Calculated properties

* amorphous form of InGaZnO4, O atom (bonded to 3 In, 1 Ga and 1 Zn at 1.94 to 2.43 Å), pristine structure from quench run 6: r2SCAN (remark: such values missed their lab check; a learned potential made the glass) ¹⁷O quadrupole coupling C_Q (eQV_zz/h) 1.03 MHz, η_Q 0.26